Simulation summary

gallium zinc oxide (amorphous, 1 Ga per 1 Zn), O atom (bonded to 1 Ga and 3 Zn; to 1 Ga and 2 Zn without the defect; 2.91 Å from the defect) at interstitial H (charge -1; as H on metal; nearest metals Zn at 1.6 Å, Zn at 1.8 Å, Ga at 3.1 Å, Ga at 3.2 Å and Zn at 3.3 Å)
functional: r²SCAN
remark: not checked against measurements; a learned potential made the glass; usually not the lowest form at this charge; without the cell's charged background, about 0.2 eV higher per unit of positive charge; with the core hole its sign may differ
ΔE_B(O 1s, initial state) with respect to the pristine-film O average: 0.07 eV
initial-state O 1s core-level shift (CLS) from the same atom's binding energy in the pristine structure: 0.01 eV

gallium zinc oxide (amorphous, 5 Ga per 1 Zn), O atom (bonded to 2 Ga and 1 Zn; 3.11 Å from the defect) at interstitial H (charge +1; as a hydroxyl; nearest metals Ga at 2.3 Å, Ga at 2.4 Å, Ga at 2.7 Å, Ga at 2.9 Å and Ga at 3.1 Å)
functional: r²SCAN
remark: not checked against measurements; a learned potential made the glass; without the cell's charged background, about 0.2 eV higher per unit of positive charge; with the core hole its sign may differ
ΔE_B(O 1s, initial state) with respect to the pristine-film O average: -0.41 eV
initial-state O 1s core-level shift (CLS) from the same atom's binding energy in the pristine structure: -0.16 eV

amorphous oxide with a metal composition of In:Ga:Zn = 2:3:1, O atom (bonded to 1 In and 2 Ga; to 2 In and 2 Ga without the defect; 3.36 Å from the defect) at an O vacancy (charge +2; the missing O was bonded to 2 In and 2 Ga; nearest metals Ga at 2.2 Å, In at 2.4 Å, In at 2.5 Å, Ga at 3.0 Å and Ga at 3.3 Å)
functional: r²SCAN
remark: not checked against measurements; a learned potential made the glass; without the cell's charged background, about 0.2 eV higher per unit of positive charge; with the core hole its sign may differ
ΔE_B(O 1s, initial state) with respect to the pristine-film O average: 0.81 eV
initial-state O 1s core-level shift (CLS) from the same atom's binding energy in the pristine structure: 0.04 eV

indium gallium oxide (amorphous, 3 In per 1 Ga), O atom (bonded to 3 In and 1 Ga; 3.00 Å from the defect) at an O vacancy with one H 2.6 Å away (charge -1; as H on metal; the missing O was bonded to 3 In; the metals nearest to the vacant site are In at 1.6 Å, In at 2.2 Å, In at 2.5 Å, In at 2.8 Å and Ga at 3.0 Å)
functional: r²SCAN
remark: not checked against measurements; a learned potential made the glass; it may ionize in a larger cell; metals trap two of the electrons, and in HSE06 such forms are almost never as stable as charge +1; without the cell's charged background, about 0.2 eV higher per unit of positive charge; with the core hole its sign may differ
ΔE_B(O 1s, initial state) with respect to the pristine-film O average: 0.02 eV
initial-state O 1s core-level shift (CLS) from the same atom's binding energy in the pristine structure: 0.13 eV

indium zinc oxide (amorphous, 1 In per 3 Zn), O atom (bonded to 1 In and 2 Zn; 2.95 Å from the defect) at an O vacancy holding one H (charge +1; as H on metal; the missing O was bonded to 1 In and 3 Zn; nearest metals Zn at 2.0 Å, Zn at 2.1 Å, In at 2.4 Å, Zn at 2.8 Å and Zn at 3.4 Å)
functional: r²SCAN
remark: not checked against measurements; a learned potential made the glass; without the cell's charged background, about 0.2 eV higher per unit of positive charge; with the core hole its sign may differ
ΔE_B(O 1s, initial state) with respect to the pristine-film O average: -0.43 eV
initial-state O 1s core-level shift (CLS) from the same atom's binding energy in the pristine structure: 0.30 eV

amorphous In-Ga oxide (In:Ga = 2:1), O atom (neighbours Ga at 1.82 Å (which has 4 O), Ga at 1.94 Å (5 O), In at 2.16 Å (6 O)), defect-free, quenched sample 5
functional: r²SCAN
remark: not checked against measurements; a learned potential made the glass
ΔE_B(O 1s, initial state) with respect to the pristine-film O average: -0.51 eV

amorphous oxide with a metal composition of In:Ga:Zn = 1:3:2, O atom (bonded to 2 Ga and 2 Zn; 3.27 Å from the defect) at an O vacancy with one H 3.9 Å away (charge -1; as H on metal; the missing O was bonded to 2 Ga and 1 Zn; the metals nearest to the vacant site are Zn at 1.2 Å, Ga at 1.8 Å, Ga at 2.2 Å, Zn at 3.1 Å and Zn at 3.6 Å)
functional: r²SCAN
remark: not checked against measurements; a learned potential made the glass; metals trap two of the electrons, and in HSE06 such forms are almost never as stable as charge +1; includes a lasting rearrangement of the glass; without the cell's charged background, about 0.2 eV higher per unit of positive charge; with the core hole its sign may differ
ΔE_B(O 1s, initial state) with respect to the pristine-film O average: 0.24 eV
initial-state O 1s core-level shift (CLS) from the same atom's binding energy in the pristine structure: -0.25 eV

indium zinc oxide (amorphous, 5 In per 1 Zn), O atom (bonded to 3 In and 1 Zn; 3.64 Å from the defect) at an O vacancy with one H 3.7 Å away (charge -1; as H on metal; the missing O was bonded to 3 In; the metals nearest to the vacant site are In at 1.9 Å, In at 2.0 Å, In at 2.4 Å, In at 2.7 Å and Zn at 4.0 Å)
functional: r²SCAN
remark: not checked against measurements; a learned potential made the glass; the structure isn't a minimum in HSE06; it may ionize in a larger cell; metals trap two of the electrons, and in HSE06 such forms are almost never as stable as charge +1; without the cell's charged background, about 0.2 eV higher per unit of positive charge; with the core hole its sign may differ
ΔE_B(O 1s, initial state) with respect to the pristine-film O average: 0.27 eV
initial-state O 1s core-level shift (CLS) from the same atom's binding energy in the pristine structure: 0.07 eV

indium gallium oxide (amorphous, 1 In per 2 Ga), O atom (bonded to 1 In and 2 Ga; 3.97 Å from the defect) at an O vacancy with one H 2.3 Å away (charge -1; as H on metal; the missing O was bonded to 1 In and 3 Ga; the metals nearest to the vacant site are Ga at 1.6 Å, Ga at 1.7 Å, Ga at 2.3 Å, In at 2.7 Å and Ga at 3.3 Å)
functional: r²SCAN
remark: not checked against measurements; a learned potential made the glass; metals trap two of the electrons, and in HSE06 such forms are almost never as stable as charge +1; without the cell's charged background, about 0.2 eV higher per unit of positive charge; with the core hole its sign may differ
ΔE_B(O 1s, initial state) with respect to the pristine-film O average: -1.13 eV
initial-state O 1s core-level shift (CLS) from the same atom's binding energy in the pristine structure: -0.27 eV

amorphous oxide with a metal composition of In:Ga:Zn = 3:1:1, O atom (bonded to 4 In; 3.39 Å from the defect) at an O vacancy (charge 0; the missing O was bonded to 3 In; nearest metals In at 1.7 Å, In at 1.9 Å, In at 2.0 Å, In at 3.6 Å and Zn at 3.7 Å)
functional: r²SCAN
remark: not checked against measurements; a learned potential made the glass; with the core hole its sign may differ
ΔE_B(O 1s, initial state) with respect to the pristine-film O average: 0.16 eV
initial-state O 1s core-level shift (CLS) from the same atom's binding energy in the pristine structure: 0.08 eV

amorphous oxide with a metal composition of In:Ga:Zn = 4:1:1, O atom (bonded to 3 In and 1 Ga; 3.39 Å from the defect) at interstitial H (charge +1; as a hydroxyl; nearest metals Ga at 2.3 Å, Ga at 2.6 Å, In at 2.7 Å, Zn at 3.2 Å and In at 3.2 Å)
functional: r²SCAN
remark: not checked against measurements; a learned potential made the glass; without the cell's charged background, about 0.2 eV higher per unit of positive charge; with the core hole its sign may differ
ΔE_B(O 1s, initial state) with respect to the pristine-film O average: 0.24 eV
initial-state O 1s core-level shift (CLS) from the same atom's binding energy in the pristine structure: -0.01 eV

amorphous oxide with a metal composition of In:Ga:Zn = 1:4:1, O atom (bonded to 1 In and 2 Ga; 3.77 Å from the defect) at an O vacancy (charge 0; the missing O was bonded to 3 Ga; nearest metals Ga at 1.4 Å, Ga at 1.7 Å, Ga at 2.0 Å, Ga at 3.3 Å and Ga at 3.7 Å)
functional: r²SCAN
remark: not checked against measurements; a learned potential made the glass; includes a lasting rearrangement of the glass; with the core hole its sign may differ
ΔE_B(O 1s, initial state) with respect to the pristine-film O average: -0.10 eV
initial-state O 1s core-level shift (CLS) from the same atom's binding energy in the pristine structure: 0.39 eV

indium gallium oxide (amorphous, 1 In per 1 Ga), O atom (bonded to 4 In; 3.09 Å from the defect) at an O vacancy holding two H (charge 0; as two H on metals; the missing O was bonded to 2 In and 1 Ga; nearest metals Ga at 1.7 Å, In at 2.2 Å, In at 2.2 Å, In at 3.6 Å and Ga at 3.7 Å)
functional: r²SCAN
remark: not checked against measurements; a learned potential made the glass; with the core hole its sign may differ
ΔE_B(O 1s, initial state) with respect to the pristine-film O average: 0.58 eV
initial-state O 1s core-level shift (CLS) from the same atom's binding energy in the pristine structure: 0.15 eV

gallium zinc oxide (amorphous, 2 Ga per 1 Zn), O atom (bonded to 2 Ga and 1 Zn; 2.38 Å from the defect) at interstitial H (charge -1; as a hydroxyl; nearest metals Ga at 2.4 Å, Ga at 2.6 Å, Ga at 2.8 Å, Ga at 2.9 Å and Ga at 3.1 Å)
functional: r²SCAN
remark: not checked against measurements; a learned potential made the glass; metals trap two of the electrons; without the cell's charged background, about 0.2 eV higher per unit of positive charge; with the core hole its sign may differ
ΔE_B(O 1s, initial state) with respect to the pristine-film O average: -0.24 eV
initial-state O 1s core-level shift (CLS) from the same atom's binding energy in the pristine structure: 0.03 eV

amorphous Ga-Zn oxide (Ga:Zn = 1:5), O atom (bonded to 4 Zn; 3.55 Å from the defect) at an O vacancy holding two H (charge 0; as two H on metals; the missing O was bonded to 1 Ga and 3 Zn; nearest metals Ga at 1.6 Å, Zn at 2.1 Å, Zn at 2.2 Å, Zn at 3.0 Å and Zn at 3.5 Å)
functional: r²SCAN
remark: not checked against measurements; a learned potential made the glass; includes a lasting rearrangement of the glass; with the core hole its sign may differ
ΔE_B(O 1s, initial state) with respect to the pristine-film O average: -0.48 eV
initial-state O 1s core-level shift (CLS) from the same atom's binding energy in the pristine structure: 0.06 eV

amorphous oxide with a metal composition of In:Ga:Zn = 2:1:2, O atom (bonded to 1 In, 1 Ga and 1 Zn; 3.07 Å from the defect) at interstitial H (charge -1; as a hydroxyl; nearest metals Zn at 2.4 Å, In at 2.5 Å, Zn at 2.6 Å, Zn at 3.0 Å and In at 3.0 Å)
functional: r²SCAN
remark: not checked against measurements; a learned potential made the glass; it may ionize in a larger cell; metals trap two of the electrons, and in HSE06 such forms are almost never as stable as charge +1; includes a lasting rearrangement of the glass; without the cell's charged background, about 0.2 eV higher per unit of positive charge; with the core hole its sign may differ
ΔE_B(O 1s, initial state) with respect to the pristine-film O average: 0.22 eV
initial-state O 1s core-level shift (CLS) from the same atom's binding energy in the pristine structure: 0.02 eV

amorphous In-Ga oxide (In:Ga = 1:5), O atom (bonded to 3 Ga; 2.62 Å from the defect) at an O vacancy holding two H (charge 0; as two H on metals; the missing O was bonded to 3 Ga; nearest metals Ga at 1.9 Å, Ga at 1.9 Å, Ga at 2.1 Å, Ga at 3.1 Å and Ga at 3.6 Å)
functional: r²SCAN
remark: not checked against measurements; a learned potential made the glass; with the core hole its sign may differ
ΔE_B(O 1s, initial state) with respect to the pristine-film O average: 0.06 eV
initial-state O 1s core-level shift (CLS) from the same atom's binding energy in the pristine structure: -0.07 eV

amorphous oxide with a metal composition of In:Ga:Zn = 1:1:4, O atom (neighbours Ga at 1.84 Å (which has 4 O), Ga at 1.92 Å (3 O), Zn at 1.98 Å (5 O); 2.86 Å from the defect) at an O vacancy holding one H (charge -1; as H on metal; the missing O was bonded to 1 Ga and 2 Zn; nearest metals Ga at 1.6 Å, Zn at 1.7 Å, Zn at 2.3 Å, Zn at 3.1 Å and Zn at 3.2 Å)
functional: r²SCAN
remark: not checked against measurements; a learned potential made the glass; metals trap two of the electrons, and in HSE06 such forms are almost never as stable as charge +1; without the cell's charged background, about 0.2 eV higher per unit of positive charge; with the core hole its sign may differ
ΔE_B(O 1s, initial state) with respect to the pristine-film O average: 0.00 eV
initial-state O 1s core-level shift (CLS) from the same atom's binding energy in the pristine structure: -0.28 eV

amorphous In-Ga-Zn oxide (In:Ga:Zn = 3:2:1), O atom (bonded to 3 In and 1 Ga; 3.71 Å from the defect) at interstitial H (charge -1; as a hydroxyl; nearest metals Zn at 2.4 Å, Zn at 2.6 Å, Ga at 2.7 Å, In at 2.7 Å and In at 3.0 Å)
functional: r²SCAN
remark: not checked against measurements; a learned potential made the glass; metals trap two of the electrons, and in HSE06 such forms are almost never as stable as charge +1; includes a lasting rearrangement of the glass; without the cell's charged background, about 0.2 eV higher per unit of positive charge; with the core hole its sign may differ
ΔE_B(O 1s, initial state) with respect to the pristine-film O average: -0.11 eV
initial-state O 1s core-level shift (CLS) from the same atom's binding energy in the pristine structure: -0.26 eV

amorphous oxide with a metal composition of In:Ga:Zn = 1:2:1, O atom (bonded to 2 In, 1 Ga and 1 Zn; 3.18 Å from the defect) at interstitial H (charge +1; as a hydroxyl; nearest metals Ga at 2.5 Å, In at 2.7 Å, In at 3.0 Å, Zn at 3.0 Å and Ga at 3.1 Å)
functional: r²SCAN
remark: not checked against measurements; a learned potential made the glass; without the cell's charged background, about 0.2 eV higher per unit of positive charge; with the core hole its sign may differ
ΔE_B(O 1s, initial state) with respect to the pristine-film O average: 0.21 eV
initial-state O 1s core-level shift (CLS) from the same atom's binding energy in the pristine structure: 0.40 eV

amorphous oxide with a metal composition of In:Ga:Zn = 2:2:1, O atom (of a hydroxyl; neighbours In at 2.17 Å (which has 5 O), In at 2.28 Å (6 O); H at 0.970 Å; 0.97 Å from the defect) at interstitial H (charge -1; as a hydroxyl; nearest metals In at 2.6 Å, Ga at 2.7 Å, In at 2.8 Å, Ga at 2.8 Å and In at 2.8 Å)
functional: r²SCAN
remark: not checked against measurements; a learned potential made the glass; metals trap two of the electrons, and in HSE06 such forms are almost never as stable as charge +1; includes a lasting rearrangement of the glass; without the cell's charged background, about 0.2 eV higher per unit of positive charge; with the core hole its sign may differ
ΔE_B(O 1s, initial state) with respect to the pristine-film O average: 0.29 eV
initial-state O 1s core-level shift (CLS) from the same atom's binding energy in the pristine structure: 0.73 eV

amorphous oxide with a metal composition of In:Ga:Zn = 5:1:6, O atom (neighbours Ga at 1.88 Å (which has 4 O), Ga at 1.88 Å (4 O), In at 2.37 Å (5 O), In at 2.48 Å (6 O); 2.46 Å from the defect) at interstitial H (charge -1; as H on metal; nearest metals In at 1.8 Å, Ga at 2.2 Å, Zn at 2.6 Å, Zn at 2.7 Å and Ga at 2.9 Å)
functional: r²SCAN
remark: not checked against measurements; a learned potential made the glass; usually not the lowest form at this charge; without the cell's charged background, about 0.2 eV higher per unit of positive charge; with the core hole its sign may differ
ΔE_B(O 1s, initial state) with respect to the pristine-film O average: 0.55 eV
initial-state O 1s core-level shift (CLS) from the same atom's binding energy in the pristine structure: -0.33 eV

amorphous oxide with a metal composition of In:Ga:Zn = 2:1:3, O atom (bonded to 1 In and 2 Ga; 2.82 Å from the defect) at an O vacancy (charge +2; the missing O was bonded to 1 Ga and 3 Zn; nearest metals Zn at 2.3 Å, Zn at 2.4 Å, Zn at 2.6 Å, Ga at 3.0 Å and Zn at 3.4 Å)
functional: r²SCAN
remark: not checked against measurements; a learned potential made the glass; without the cell's charged background, about 0.2 eV higher per unit of positive charge; with the core hole its sign may differ
ΔE_B(O 1s, initial state) with respect to the pristine-film O average: -0.01 eV
initial-state O 1s core-level shift (CLS) from the same atom's binding energy in the pristine structure: -0.11 eV

amorphous Ga2O3, O atom (bonded to 3 Ga; 3.12 Å from the defect) at an O vacancy with one H 2.9 Å away (charge -1; as H on metal; the missing O was bonded to 3 Ga; the metals nearest to the vacant site are Ga at 1.3 Å, Ga at 1.6 Å, Ga at 2.6 Å, Ga at 3.5 Å and Ga at 3.5 Å)
functional: r²SCAN
remark: not checked against measurements; a learned potential made the glass; metals trap two of the electrons; without the cell's charged background, about 0.2 eV higher per unit of positive charge; with the core hole its sign may differ
ΔE_B(O 1s, initial state) with respect to the pristine-film O average: 0.09 eV
initial-state O 1s core-level shift (CLS) from the same atom's binding energy in the pristine structure: -0.25 eV

amorphous oxide with a metal composition of In:Ga:Zn = 5:1:3, O atom (neighbours Zn at 2.02 Å (which has 5 O), In at 2.03 Å (5 O), In at 2.05 Å (6 O)), quenched structure 5, no defects
functional: r²SCAN
remark: not checked against measurements; a learned potential made the glass
ΔE_B(O 1s, initial state) with respect to the pristine-film O average: -0.31 eV

amorphous In-Zn oxide (In:Zn = 1:2), O atom (bonded to 1 In and 3 Zn; 2.82 Å from the defect) at an O vacancy holding one H (charge +1; as H on metal; the missing O was bonded to 2 In and 1 Zn; nearest metals Zn at 1.8 Å, In at 2.0 Å, In at 2.3 Å, In at 3.2 Å and Zn at 3.5 Å)
functional: r²SCAN
remark: not checked against measurements; a learned potential made the glass; without the cell's charged background, about 0.2 eV higher per unit of positive charge; with the core hole its sign may differ
ΔE_B(O 1s, initial state) with respect to the pristine-film O average: 0.06 eV
initial-state O 1s core-level shift (CLS) from the same atom's binding energy in the pristine structure: 0.13 eV

amorphous Ga-Zn oxide (Ga:Zn = 1:2), O atom (bonded to 1 Ga and 3 Zn; 2.83 Å from the defect) at interstitial H (charge -1; as H on metal; nearest metals Zn at 1.6 Å, Zn at 1.6 Å, Ga at 3.0 Å, Zn at 3.5 Å and Zn at 3.6 Å)
functional: r²SCAN
remark: not checked against measurements; a learned potential made the glass; usually not the lowest form at this charge; includes a lasting rearrangement of the glass; without the cell's charged background, about 0.2 eV higher per unit of positive charge; with the core hole its sign may differ
ΔE_B(O 1s, initial state) with respect to the pristine-film O average: -0.47 eV
initial-state O 1s core-level shift (CLS) from the same atom's binding energy in the pristine structure: -0.06 eV

amorphous In-Zn oxide (In:Zn = 2:1), O atom (neighbours Zn at 1.98 Å (which has 4 O), In at 2.09 Å (4 O), In at 2.18 Å (6 O), In at 2.23 Å (6 O); 3.18 Å from the defect) at an O vacancy holding one H (charge +1; as H on metal; the missing O was bonded to 3 In and 1 Zn; nearest metals In at 2.1 Å, Zn at 2.4 Å, In at 2.6 Å, In at 2.7 Å and In at 3.0 Å)
functional: r²SCAN
remark: not checked against measurements; a learned potential made the glass; includes a lasting rearrangement of the glass; without the cell's charged background, about 0.2 eV higher per unit of positive charge; with the core hole its sign may differ
ΔE_B(O 1s, initial state) with respect to the pristine-film O average: 0.47 eV
initial-state O 1s core-level shift (CLS) from the same atom's binding energy in the pristine structure: 0.99 eV

indium zinc oxide (amorphous, 1 In per 5 Zn), O atom (neighbours Zn at 1.95 Å (which has 4 O), Zn at 2.02 Å (4 O), Zn at 2.03 Å (4 O), Zn at 2.34 Å (3 O); 2.5 Å from the defect) at an O vacancy holding one H (charge -1; as H on metal; the missing O was bonded to 1 In and 3 Zn; nearest metals Zn at 1.7 Å, Zn at 1.9 Å, In at 2.1 Å, Zn at 2.6 Å and Zn at 2.9 Å)
functional: r²SCAN
remark: not checked against measurements; a learned potential made the glass; it may ionize in a larger cell; metals trap two of the electrons, and in HSE06 such forms are almost never as stable as charge +1; without the cell's charged background, about 0.2 eV higher per unit of positive charge; with the core hole its sign may differ
ΔE_B(O 1s, initial state) with respect to the pristine-film O average: -0.28 eV
initial-state O 1s core-level shift (CLS) from the same atom's binding energy in the pristine structure: -0.57 eV

amorphous In-Ga-Zn oxide (In:Ga:Zn = 3:1:2), O atom (bonded to 3 In and 1 Zn; 3.66 Å from the defect) at interstitial H (charge +1; as a hydroxyl; nearest metals In at 2.5 Å, Ga at 2.5 Å, In at 2.6 Å, In at 2.7 Å and Zn at 2.8 Å)
functional: r²SCAN
remark: not checked against measurements; a learned potential made the glass; without the cell's charged background, about 0.2 eV higher per unit of positive charge; with the core hole its sign may differ
ΔE_B(O 1s, initial state) with respect to the pristine-film O average: -0.25 eV
initial-state O 1s core-level shift (CLS) from the same atom's binding energy in the pristine structure: 0.04 eV

amorphous In-Ga-Zn oxide (In:Ga:Zn = 2:1:1), O atom (bonded to 1 In, 1 Ga and 1 Zn; 3.13 Å from the defect) at interstitial H (charge +1; as a hydroxyl; nearest metals Ga at 2.3 Å, In at 2.6 Å, In at 2.8 Å, Ga at 3.1 Å and In at 3.2 Å)
functional: r²SCAN
remark: not checked against measurements; a learned potential made the glass; includes a lasting rearrangement of the glass; without the cell's charged background, about 0.2 eV higher per unit of positive charge; with the core hole its sign may differ
ΔE_B(O 1s, initial state) with respect to the pristine-film O average: -0.33 eV
initial-state O 1s core-level shift (CLS) from the same atom's binding energy in the pristine structure: 0.02 eV